First-principles data

1. freestanding ZrO2 membrane with (001) faces and 6 cation layers, derived from the polar oIII polymorph (Pca2_1), P ∥ c, 1×2 supercell of area 53 Å², 2 OH⁻/H⁺ adsorbate pairs on the +/− polar faces, 2 Y on Zr sites plus 1 V_O, dopants in the first cation layer at the + face: r²SCAN+rVV10 (remark: not checked against measurements; includes a lasting rearrangement of the host) avg. effective CN of Y 5.75, avg. bond length (Y) 2.289 Å, mean Bader charge q_B of yttrium 2.25 e, d_min(Y–Y) 3.70 Å, distance from the O vacancy to the nearest Y atom 2.48 Å, average change in bond vectors far from the dopants 0.02 Å
2. M-phase (P21/c) Hf0.5Zr0.5O2 (-111) film with 6 layers of metal ions and vacuum on both sides, Hf and Zr in alternate planes, bare, doped with 1 Y for Hf and 1 interstitial H per 44 Å² cell, dopants in the outermost cation layer: r²SCAN+rVV10 (remark: not checked against measurements) avg. effective CN of Y 5.8, avg. bond length (Y) 2.274 Å, mean Bader charge q_B of yttrium 2.24 e, d_min(Y–H) 3.41 Å, average change in bond vectors far from the dopants 0.01 Å